Simulation summary

Cd4SSeTe2 in Pm by DFT-PBEsol -> lowest ω_opt(Γ) (< 0 if imaginary) 21.51 cm^-1
PtNiSi in F-43m, at 5 GPa by MACE-MPA-0 (machine-learned potential) -> lowest ω_opt(Γ) (< 0 if imaginary) 155.1 cm^-1